Q: What does PET-OMAD-S (machine-learned potential) give for phi-AgIn2 (space group I4/mcm) (-3% biaxial strain in the (110) plane) (remark: without LO-TO splitting)?
A: The maximum zone-center phonon frequency (no LO-TO splitting) is 209 cm⁻¹.

Task: estimate the DFT-PBEsol result for La3RuZn2 (space group P4/mmm, No. 123) (remark: without LO-TO splitting).
Answer: maximum zone-center phonon frequency (no LO-TO splitting) 133 cm⁻¹

Task: estimate the HSE06+D3(BJ) result for Mo3SnS7Te (space group P3m1, No. 156).
Answer: formation energy from the elements -0.69 eV/atom

Q: What does hybrid DFT (HSE06) give for CsOsF6 (space group R-3m)?
A: The maximum local spin moment is 1.727 μ_B.